First-principles data

compound  space group  case  theory  electron affinity [eV]
InCu3O2  Cmce  (110) surface, 11.4 Å film  GGA-PBEsol  4.23
BeZnSn2As4  I-4  (100) surface, 11.4 Å film  HISS+SOC  3.81
LaBiO2Se  P21/m  (010) surface, 8.1 Å film  mTASK  0.71
BiAlTe3  P21/m  (010) surface, 12.4 Å film  r²SCAN  4.13
BaCoTaO5  C2/c  (110) slab, t_film = 10.6 Å  r²SCAN  3.55
RbZnInAs2  C2/m  (100) slab, t_film = 13.5 Å  GGA-PBEsol  3.43
Pb3S2I2  -  (110)-cut slab, approximately 12 Å thick, indexed in the ordered unit cell, with Sn on the outermost Pb sites  HSE06  3.53
FrLuSe2  R-3m  (11-20) slab, t_film = 6.2 Å  HSE12s  2.09